Task: estimate the optB88-vdW//rev-vdW-DF2 result for the reaction Ni(dmap)2* + H* → Ni(dmap)* + Hdmap* on Ni(111) (Hdmap: 1-dimethylamino-2-propanol, dmap: 1-dimethylamino-2-propoxide) (remark: the same calculation in rev-vdW-DF2 missed its lab check; the saddle is only one stage's, and another may be higher; DFT didn't follow the whole path).
Answer: activation energy Ea (reference: reactants adsorbed separately) 0.99 eV

Task: estimate the RPBE//rev-vdW-DF2 result for the elementary step CH₃C(CH₂)C(CH₃)CH₂O* + O* → CH₃C(CH₂)C(CH₃)CHO* + OH* on Ru(10-15).
Answer: activation energy Ea (reference: reactants adsorbed separately) 2.13 eV

Q: What does r2SCAN+rVV10//rev-vdW-DF2 give for the elementary step CH₂C(O)CHCHCHCH* + O* → CH₂C(O)CHCCHCH* + OH* on Rh(111) (remark: the same calculation in rev-vdW-DF2 missed its lab check; the slab's lower magnetic state isn't used)?
A: The activation energy Ea (reference: reactants adsorbed separately) is 1.56 eV.

Q: What does RPBE//rev-vdW-DF2 give for the reaction Mo(PhMe)* + O* → Mo(cyclo[C(CH2)CHCHCHCHCH])* + OH* on Mo(110) (remark: the barrier may be far too high, as the path may not begin at the reactant's lowest pose)?
A: The activation energy Ea (reference: reactants adsorbed separately) is 1.91 eV.